DFT results

With LDA, we obtain for Cl5K3Na2 (space group Immm) a mean electron mass of 0.41 electron masses. Calculations on a neutral V(In) center in antiperovskite InLa3N (40-atom supercell, elemental reference states) with AM05 (remark: doubtful: it includes the strain energy of another functional's geometry) yield a defect formation energy of 3.29 eV. With PBE+D4, we obtain for CsGa2RbS4(100) surface (space group C2) (17.7 Å thick film) an ionization potential of 4.84 eV. With SevenNet-l3i5 (machine-learned potential), we obtain for Co4Ni2Rh(11-20) surface (space group R3m) (5.1 Å thick film) a surface energy of 2.35 J/m². With PBE, we obtain for Br substituting for S in a sheet of SnS2 (1 in 24) a lattice constant a of 3.711 Å, a height between the outermost atoms of 3.316 Å, a mean distance from the doped site to its 3 nearest neighbours of 2.928 Å and a change in area per atom of 0.905 %. Calculations on SSeSn2(11-20) surface (space group R-3m) (4.2 Å thick film) with PBE yield a computed smallest direct gap of 1.502 eV. Calculations on HfO16Ti6Zr (space group P1) with GFN1-xTB (tight binding) yield a highest zone-centre vibration of the computed cell of 733.0 cm⁻¹ and an energy of mixing from HfTi3O8 and ZrTi3O8 in the Cm structure of -4.079 meV/atom. Calculations on a neutral v(Te) center (site 2 of 3) in MoSTe3V (space group P3m1) (24-atom supercell, elemental reference states) with PBE+D3(BJ) yield a defect formation energy of 1.36 eV. Calculations on Al2InN4Sc (space group Imma) with PET-MAD-S 1.6 (machine-learned potential) yield an energy of formation of -1.18 eV per atom. Calculations on a neutral V(W) center in MoSSe3W (space group P3m1) (cell size N_atoms = 24) with LDA (remark: doubtful: the moment doesn't fit the electron count, so bands are partly filled on this k-mesh) yield a net spin moment of the cell of 0.688 μB and a largest spin moment on one atom of 0.072 μB. Calculations on PbS2Sn (space group R-3m) with MACE-MPA-0 (machine-learned potential) yield a volume of 26.2 Å³ per atom. Calculations on Ru2ScSi2Ta (space group Pmn21) with r²SCAN+rVV10 (remark: doubtful: it includes the strain energy of another functional's geometry) yield an energy of formation of -0.82 eV per atom. Calculations on a P(S) center in 1T-S2Ta (1 out of 18) with PBE (remark: doubtful: it includes the strain energy of another functional's geometry) yield a substitution energy of 1.32 eV. Calculations on a neutral Li-on-Ta antisite in Li2TaNbO6 (space group R3) (40-atom cell) with PBEsol yield a net spin moment of the cell of 4 μB and a largest spin moment on one atom of 0.822 μB. Calculations on epsilon-Mn(0001) surface (8.0 Å thick film) with LDA (remark: doubtful) yield a work function of 5.06 eV. Experiment gives Mn (I-43m) a work function of 3.95 eV (mean of literature values). With PBEsol, we obtain for a neutral V(Sn) center in Fe3Sn (space group P63/mmc) (cell size N_atoms = 24) a mean outward shift of the defect site's first shell of neighbours of -0.069 Å and a largest shift of a host atom of 0.086 Å.